{"formula": "CoFe7", "sg": "#139", "case": "(100)-oriented surface, 7.9 Å thick film", "xc": "hybrid DFT (HSE06)", "density of states within about 0.2 eV of the Fermi energy [states/eV per atom]": 0.437, "spin polarization near the Fermi level [%]": -38.18, "maximum spin magnetic moment on a single atom [μ_B]": 3.223}
{"formula": "MnTi2V2", "sg": "#139", "case": "(110)-oriented surface, 6.4 Å thick film", "xc": "DFT (r2SCAN)", "remark": "doubtful", "density of states within about 0.2 eV of the Fermi energy [states/eV per atom]": 1.063, "spin polarization near the Fermi level [%]": -24.94, "maximum spin magnetic moment on a single atom [μ_B]": 3.285}
{"formula": "GeTiZr", "sg": "#139", "xc": "DFT (PBEsol)", "density of states within about 0.2 eV of the Fermi energy [states/eV per atom]": 0.912, "G_VRH [GPa]": 67.51, "E_Hill [GPa]": 173.9, "single-crystal elastic constant C11 [GPa]": 183.1, "single-crystal elastic constant C12 [GPa]": 135.6, "single-crystal elastic constant C13 [GPa]": 77.98}
{"formula": "CV2", "case": "(110) film, about 7 Å thick, with Cr for the outermost V", "xc": "DFT (r2SCAN)", "remark": "doubtful", "density of states within about 0.2 eV of the Fermi energy [states/eV per atom]": 0.813, "spin polarization near the Fermi level [%]": 9.87, "maximum spin magnetic moment on a single atom [μ_B]": 2.392}
{"formula": "Sr6InAl", "sg": "I4/mmm", "case": "(100) surface, 11.4 Å film", "xc": "hybrid DFT (HSE06)", "density of states within about 0.2 eV of the Fermi energy [states/eV per atom]": 0.744}
{"formula": "GaGeMg4Pt2", "sg": "#187", "case": "(11-20)-oriented surface, 10.9 Å thick film", "xc": "DFT (r2SCAN)", "remark": "doubtful", "density of states within about 0.2 eV of the Fermi energy [states/eV per atom]": 0.364}
{"formula": "Mo3Nb2Ti", "sg": "#123", "case": "(110)-oriented surface, 6.7 Å thick film", "xc": "DFT (PBEsol)", "remark": "doubtful", "density of states within about 0.2 eV of the Fermi energy [states/eV per atom]": 1.102}
{"formula": "AgBaGaMg2", "sg": "#107", "xc": "DFT (PBEsol)", "density of states within about 0.2 eV of the Fermi energy [states/eV per atom]": 0.851, "single-crystal elastic constant C11 [GPa]": 41.81, "single-crystal elastic constant C12 [GPa]": 41.91, "single-crystal elastic constant C13 [GPa]": 38.98, "single-crystal elastic constant C33 [GPa]": 39.96, "single-crystal elastic constant C44 [GPa]": 18.20}
{"formula": "Y6MnSn2", "sg": "P-62m", "case": "(10-10) surface, 7.0 Å film", "xc": "hybrid DFT (HSE06)", "density of states within about 0.2 eV of the Fermi energy [states/eV per atom]": 0.434, "spin polarization near the Fermi level [%]": -52.62, "maximum spin magnetic moment on a single atom [μ_B]": 4.319}
{"formula": "NiPt3", "sg": "#47", "case": "(110)-oriented surface, 8.8 Å thick film", "xc": "DFT (PBEsol)", "density of states within about 0.2 eV of the Fermi energy [states/eV per atom]": 1.774, "spin polarization near the Fermi level [%]": -28.87, "maximum spin magnetic moment on a single atom [μ_B]": 0.802}
{"formula": "AlGa3Zr3", "case": "(100)-cut slab, about 10 Å thick, orientation given in the ordered crystal's axes, with germanium in place of the outermost aluminum", "xc": "DFT (PBEsol)", "density of states within about 0.2 eV of the Fermi energy [states/eV per atom]": 0.434}
{"formula": "Sr5Si4", "case": "(010) film, about 7 Å thick", "xc": "DFT (PBEsol)", "density of states within about 0.2 eV of the Fermi energy [states/eV per atom]": 0.646}
{"formula": "Ca4NPd2", "sg": "#139", "xc": "DFT (PBEsol)", "density of states within about 0.2 eV of the Fermi energy [states/eV per atom]": 0.499, "G_VRH [GPa]": 20.44, "E_Hill [GPa]": 54.25, "single-crystal elastic constant C11 [GPa]": 100.3, "single-crystal elastic constant C12 [GPa]": 19.15, "single-crystal elastic constant C13 [GPa]": 36.57}
{"formula": "Co2NiSi3", "case": "(11-20)-cut slab, ~8 Å thick ({110} of the parent cubic lattice), outermost Co replaced by Pd", "xc": "DFT-LDA", "density of states within about 0.2 eV of the Fermi energy [states/eV per atom]": 0.420}
{"formula": "AsIn4Sb3", "sg": "#12", "case": "(010)-oriented surface, 10.4 Å thick film", "xc": "hybrid DFT (HSE06)", "density of states within about 0.2 eV of the Fermi energy [states/eV per atom]": 0.372}
{"formula": "Sc3As2S", "sg": "P-3m1", "case": "(10-10) surface, 13.1 Å film", "xc": "r2SCAN+D3(BJ)", "density of states within about 0.2 eV of the Fermi energy [states/eV per atom]": 0.577}